Simulation summary

Calculations on elpasolite CrF6NaRb2 with r2SCAN with spin-orbit coupling in second variation yield a μ_orb of the most magnetic atom (r2SCAN) of -0.025 μ_B.

Calculations on F6FeMo [P4/m] with r2SCAN with spin-orbit coupling in second variation yield a μ_orb of the most magnetic atom (r2SCAN) of 0.029 μ_B.

Calculations on L10 CoPt with r2SCAN with spin-orbit coupling in second variation yield a μ_orb of the most magnetic atom (r2SCAN) of 0.101 μ_B.

Calculations on Br2FFe [P42/mmc] with r2SCAN with spin-orbit coupling in second variation yield a μ_orb of the most magnetic atom (r2SCAN) of 0.043 μ_B.